First-principles data

compound & space group & case & functional & average volume per atom [A^3/atom] \\
\hline
Ag3AuIn4N4I4 & C2, #5 & +2.4% uniaxial strain parallel to [010] & PET-OMat-S (machine-learned potential) & 25.4 \\